Computed values

hydroxylated (-111) surface of monoclinic HfO₂ with 2.3 terminal OH/nm² and 2.3 bridging OH/nm², band of the O-H stretch of hydrogen-bonded OH bonded to two Hf (the higher in wavenumber of 2 such; one mode per cell) at the reacting site after the step O-H* + MoF6 → O-MoF5* + HF, 1.3 nm² supercell
functional: r2SCAN+rVV10
remark: other bonds also changed, which the equation doesn't show; the product may have lower forms
mean length of the stretching bonds: 0.963 Å
Cartesian force constant between the bond's two atoms (along the bond): 47.9 eV/Å²
hydrogen-bond length from H to O: 1.92 Å